r2SCAN meta-GGA gives tetragonal Pb2LaNaO6 (space group I-42m) (on the lattice of NaLaTi2O6) a hole mass (harmonic mean over directions) of 0.542 m_e.

PET-OMat-S (machine-learned potential) gives trigonal NbTa2Ge3 (space group P-3m1) (remark: without LO-TO splitting) a highest zone-center phonon of 243 cm-1.

SevenNet-0 (machine-learned potential) gives orthorhombic ordered Cd0.25Hg0.5Zn0.25Te (space group Pmm2) a volume of 34.8 Å³/atom.

optB88-vdW predicts that IrCo (space group Pm) (-3% biaxial strain in the (010) plane) has a magnetic moment of 0.69 μB/atom.

DFT (PBEsol) gives rhombohedral ordered In0.25Al0.75P0.5As0.5 (space group R3m) a volume of 22.9 Å³/atom.

DFT (PBE) predicts that rhombohedral ordered In0.5Ga0.5As (space group R-3m) (-1.6% biaxial strain in the (0001) plane) has a density of states within about 0.2 eV of the Fermi level of 0.570 states/eV per atom, a mean Fermi velocity of 7.455 10⁵ m/s, an energy relative to the unstrained cell of 2.384 meV/atom and a mean in-plane stress, positive in tension of -1.090 GPa.

HSE06 hybrid DFT predicts that an atomically thin sheet of lead(II) oxide has an ionization potential of 5.15 eV.

PET-OMat-S (machine-learned potential) gives θ-tantalum nitride (+1.2% uniaxial strain along [0001]) an energy relative to the unstrained cell of 3.247 meV/atom and a uniaxial stress, positive in tension of 7.793 GPa.

DFT (PBE) predicts that hexagonal Ga2Al2Fe7 (space group P-6m2) has a density of states within about 0.4 eV of the Fermi level of 0.878 states/eV per atom, a spin polarisation near the Fermi level of -39.64 % and a largest spin moment on one atom of 2.344 μB.

HSE06 hybrid DFT gives Cd4TeSe3 (space group P-43m) (on the lattice of Hg4TeSe3) a calculated smallest direct gap of 1.399 eV.

rev-vdW-DF2 predicts that bcc sodium has a density of states within about 0.2 eV of the Fermi level of 0.443 states/eV per atom and a mean Fermi velocity of 11.20 10⁵ m/s.

Experiment gives GeO2 (P42/mnm) a band gap of 4.68 eV (rutile). GW (G₀W₀@PBE) gives argutite (germanium dioxide) (started as Pnnm) a calculated band gap of 3.26 eV.